Simulation summary

1. BeHg3S4 (I-42m): PBEsol V/N 22 A^3/atom
2. trigonal Be5CdTe6 (P31m, No. 157): evGW@r2SCAN computed Eg 3.2 eV
3. rhombohedral KScC2O6 (R-3, No. 148): vdW-DF2 formation enthalpy -2.4 eV/atom
4. tetragonal ordered Mg0.5Cd0.5S (P-4m2, No. 115): PBEsol+D3(BJ) V/N 23 A^3/atom